Simulation summary

Formula	Space group	Theory	Theoretical onset above band gap [eV]	Onset of direct absorption at 10 per μm [eV]	Direct absorption at 589 nm [per μm]	Efficiency of an ideal solar cell 0.5 μm thick by direct absorption [%]
Al2GaCu3Se6	C2	r2SCAN shifted to the HSE06 gap	0.12	2.89	2.1	21.3
TiY3Li3S8	R-3m	r2SCAN shifted to the HSE06 gap	0.15	2.60	0.00	16.6